First-principles data

Task: estimate the PET-OMAD-S (machine-learned potential) result for the (10-10) surface of wurtzite ZnO (P63mc) (11.2 Å film).
Answer: surface energy 0.99 J m-2

Q: What does PET-OMat-S (machine-learned potential) give for a (100)-oriented surface of tetragonal TaNiAl₂ (I4̄m2) (7.6 Å film)?
A: The surface energy is 1.75 J m-2.

Q: What does r²SCAN+SOC give for a (101̄0)-oriented surface of rhombohedral ordered CsCl₀.₅Br₀.₅ (R3̄m) (8.9 Å film) (remark: doubtful: it includes the strain energy of another functional's geometry)?
A: The surface energy is 0.24 J m-2.

Q: What does MACE-MPA-0 (machine-learned potential) give for a (112̄0)-oriented surface of trigonal ordered Hg₀.₅Zn₀.₅S₀.₅Se₀.₅ (P3m1) (6.1 Å film)?
A: The surface energy is 0.17 J m-2.

Task: estimate the PET-OMat-S (machine-learned potential) result for a (110)-oriented surface of cubic BeFeNiSi (F4̄3m) (7.6 Å film).
Answer: surface energy 2.03 J m-2

Task: estimate the PET-OMat-S (machine-learned potential) result for a (112̄0)-oriented surface of rhombohedral ordered In₀.₄Ga₀.₄Al₀.₂P (R3m) (4.0 Å film).
Answer: surface energy 0.52 J m-2

Task: estimate the PET-OMat-S (machine-learned potential) result for a (112̄0)-oriented surface of rhombohedral LuRuS₂ (R3̄m) (3.9 Å film).
Answer: surface energy 0.70 J m-2

Task: estimate the MACE-MPA-0 (machine-learned potential) result for a (100)-oriented surface of tetragonal ordered Zr₀.₅Ti₀.₅O₂ (I4̄m2) (3.9 Å film).
Answer: surface energy 0.52 J m-2

Q: What does PET-OMat-S (machine-learned potential) give for a (001)-oriented surface of ε-FeSi (P2₁3) (6.7 Å film)?
A: The surface energy is 2.20 J m-2.

Task: estimate the r²SCAN result for a (100)-oriented surface of tetragonal CaMnSn (P4/nmm) (11.1 Å film) (remark: not the ground state; doubtful: it includes the strain energy of another functional's geometry).
Answer: surface energy 0.96 J m-2

Task: estimate the PBEsol+D3(BJ) result for a (112̄0)-oriented surface of rhombohedral ordered Hg₀.₂Zn₀.₈S (R3m) (3.8 Å film) (remark: doubtful: it includes the strain energy of another functional's geometry).
Answer: surface energy 0.67 J m-2

Task: estimate the GGA-PBE result for a (101)-oriented surface of tetragonal BaCu₂As₂ (I4/mmm) (7.9 Å film) (remark: doubtful: it includes the strain energy of another functional's geometry).
Answer: surface energy 0.47 J m-2